Simulation summary

Formula  Space group  Case  Method  me* [mₑ]
Si2N2O  Cmc21  +1.5% biaxial strain in the (010) plane  r2SCAN meta-GGA  0.44